First-principles data

Calculations on cubic GaLaF6 (Fm-3m, no. 225) with SevenNet-l3i5 (machine-learned potential) yield an energy of formation of -3.42 eV/atom.

Calculations on tetragonal ZnMgTi2Lu4N2 (I4/mmm, no. 139) with HISS yield a density of states within about 0.2 eV of the Fermi level of 0.663 states/eV per atom.

With hybrid DFT (HSE06), we obtain for IrGe (P213) (on the lattice of CoGe) a density of states within about 0.2 eV of the Fermi level of 0.062 states/eV per atom.

With hybrid DFT (HSE06), we obtain for NiSnO3 (R-3) (-1.5% uniaxial strain along [11-20]) a mean transverse strain of 0.505 %.

Calculations on tetragonal ZnCuAgSiSe4 (I-4, no. 82) with DFT (r2SCAN) yield a lowest optical phonon at the zone centre (negative if imaginary) of 47.15 cm⁻¹.

With PET-OMAD-S (machine-learned potential), we obtain for Sn2Ge3 (R3m) a shear modulus (Hill average) of 25.34 GPa, a Young's modulus (Hill average) of 65.33 GPa, an elastic constant C11 of 89.58 GPa, an elastic constant C12 of 34.06 GPa, an elastic constant C13 of 30.31 GPa and an elastic constant C33 of 95.86 GPa.

With DFT (PBEsol), we obtain for cubic Cs3TeO4F (P-43m, no. 215) (remark: doubtful) a hole mass (harmonic mean over directions) of 2.445 m_e.

Calculations on KAuS (Pnma) with hybrid DFT (HSE06) yield an energy of formation of -0.84 eV/atom.

With DFT (r2SCAN), we obtain for trigonal PbBaBO3Br (P3, no. 143) (biaxial ε_∥ = -1.2%, (0001) plane) a strain normal to the (0001) plane of 1.376 %.

With DFT (r2SCAN), we obtain for rhombohedral SnCdCl6 (R-3, no. 148) a mean electron mass of 0.52 m_e.

With DFT (r2SCAN), we obtain for MgHf2Pt2 (Immm) a phonon-limited resistivity at 300 K of 36.0 μΩ cm.

With hybrid DFT (HSE06), we obtain for monoclinic Zn2Li2AsP (Cm, no. 8) (ε = +2.4% along [100], all other strain components zero) a calculated band gap of 1.67 eV.